DFT results

1. gadolinium nickel phosphide (GdNiP) in No. 187: DFT (r2SCAN) ΔEf -1.29 eV atom⁻¹
2. rubidium cobalt hydride (RbCoH3) in No. 221: DFT (r2SCAN) ΔEf 0.12 eV atom⁻¹
3. lithium iridium fluoride (LiIrF4) in No. 18: r2SCAN+U ΔEf -2.11 eV atom⁻¹
4. sodium iron sulfide (Na2FeS2) in No. 72: DFT (r2SCAN) ΔEf -1.06 eV atom⁻¹
5. RuCl2F2 in Pbam: r2SCAN+rVV10 ΔEf -1.41 eV atom⁻¹
6. titanium niobium germanide (TiNbGe) in No. 129: DFT (r2SCAN) ΔEf -0.56 eV atom⁻¹
7. Mn5PtSn2 in Amm2: DFT (r2SCAN) ΔEf -0.21 eV atom⁻¹
8. Lu6Co7Ni5 intermetallic in No. 166: DFT (r2SCAN) ΔEf -0.30 eV atom⁻¹
9. cadmium vanadium oxide (Cd2VO4) in No. 138: r2SCAN+U ΔEf -1.77 eV atom⁻¹
10. LiCa2Mg intermetallic in No. 221: DFT (r2SCAN) ΔEf -0.04 eV atom⁻¹
11. double perovskite BiNaCs2Br6: r2SCAN+rVV10 ΔEf -1.56 eV atom⁻¹
12. Ca2GeO4 in Pnma: DFT (r2SCAN) ΔEf -2.80 eV atom⁻¹
13. Ni2Y3Ge3Si in No. 189: DFT (r2SCAN) ΔEf -0.83 eV atom⁻¹
14. Al2Mg2Se3S2 in No. 164: r2SCAN+rVV10 ΔEf -1.32 eV atom⁻¹
15. hafnium tantalum vanadium carbide (HfTa3VC5) in No. 8: DFT (r2SCAN) ΔEf -0.72 eV atom⁻¹
16. Cs2CaMgCl6 in Fm-3m: r2SCAN+rVV10 ΔEf -2.52 eV atom⁻¹
17. rubidium mercury gold iodide (RbHgAuI6) in No. 119: HSEsol ΔEf -0.47 eV atom⁻¹
18. Ti2La2O3Se2 in No. 139: DFT (r2SCAN) ΔEf -2.75 eV atom⁻¹
19. cesium tantalum selenide (CsTaSe3) in No. 36: r2SCAN+rVV10 ΔEf -1.18 eV atom⁻¹
20. CaLuO2Cl in P2/m: r2SCAN+U ΔEf -3.42 eV atom⁻¹
21. copper protactinium oxide (CuPa2O6) in No. 14: DFT (r2SCAN) ΔEf -3.12 eV atom⁻¹
22. magnesium manganese chromium selenide (Mg3Mn2Cr2Se7) in No. 71: r2SCAN+rVV10 ΔEf -1.05 eV atom⁻¹
23. sodium manganese oxide (NaMnO2) in No. 36: DFT-PBEsol ΔEf -1.70 eV atom⁻¹
24. ordered TlIn0.5Al0.5Te2 in No. 121: r2SCAN+rVV10 ΔEf -0.51 eV atom⁻¹